Simulation summary

monoclinic Ru2Y2Si2B [C2/m] by DFT-r2SCAN → number of 2p electrons per boron atom in filled states 2.3, barycentre of the filled part of the B 2p band referenced to the Fermi energy -3.11 eV
CuTe [C2/m] by DFT-r2SCAN → N_3d(EF) of Cu in states/(eV·Cu atom) 0.27, N_5s(EF) of Te in states/(eV·Te atom) 0.014, N_5p(EF) of Te in states/(eV·Te atom) 0.71
monoclinic CoCaLiF6 [C2/c] by r2SCAN+U → electron effective mass along the a axis 41 m0
tetragonal Zn2Ni3Ta [P4/mmm] by DFT-r2SCAN → ⟨q_Bader⟩(Ta) 0.88 e, ⟨q_Bader⟩(Ni) -0.43 e, ⟨q_Bader⟩(Zn) 0.21 e
monoclinic C28H24N2O2S [C2] by r2SCAN+rVV10 → average Bader volume per C atom 10.6 Å^3, average Bader volume per H atom 6.4 Å^3, average Bader volume per O atom 18.5 Å^3, average Bader volume per N atom 11.0 Å^3, average Bader volume per S atom 25.5 Å^3
La2GaSi2 [Immm] by DFT-r2SCAN → stiffness coefficient c44 45.1 GPa, stiffness coefficient c55 64.7 GPa, stiffness coefficient c66 29.3 GPa
trigonal Fr3H2Br [P-3m1] by r2SCAN+rVV10 → principal component of the electric field gradient at the hydrogen site -0.013 ×10²¹ V/m², asymmetry parameter η of the H EFG tensor 0.00, size of the H NMR quadrupolar coupling CQ 0.0009 MHz, highest zero-field quadrupole resonance frequency of the H nuclei 0.0007 MHz, principal component of the electric field gradient at the bromine site 2.11 ×10²¹ V/m², asymmetry parameter η of the Br EFG tensor 0.00
rhombohedral HgMgF6 [R-3] by DFT-r2SCAN → magnetization M 0.25 μB per atom
Gd2H2IBr3 [P3m1] by r2SCAN+rVV10 → ⟨q_Bader⟩(Gd) 1.89 e, ⟨q_Bader⟩(H) -0.61 e, ⟨q_Bader⟩(I) -0.58 e, ⟨q_Bader⟩(Br) -0.66 e
orthorhombic SnPt5Pd6 [Cmmm] by DFT-r2SCAN → unscreened plasma energy of the conduction electrons 5.01 eV, smallest principal Drude plasma energy ħω_p 4.42 eV, LSPR quality factor −ε′/ε″ (λ = 633 nm) 0.77, absorptance averaged over the solar spectrum in the opaque limit 26 %, daylight transmission at 10 nm thickness 22 %, bandwidth of hyperbolic dispersion 0.00 eV
orthorhombic ZnMgBiO4 [Imma] by r2SCAN shifted to the HSE06 gap → index of refraction for a-polarized light (589 nm) 1.54, b-axis refractive index at 589 nm 1.09, RI at 589 nm (along c) 0.74
hexagonal In4Au6Ba [P-6] by DFT-r2SCAN → number of 5p electrons per barium atom in filled states 6.0, barycentre of the filled part of the Ba 5p band referenced to the Fermi energy -13.75 eV, number of 5d electrons per gold atom in filled states 9.7, barycentre of the filled part of the Au 5d band referenced to the Fermi energy -4.69 eV, number of 5s electrons per indium atom in filled states 1.4, barycentre of the filled part of the In 5s band referenced to the Fermi energy -5.56 eV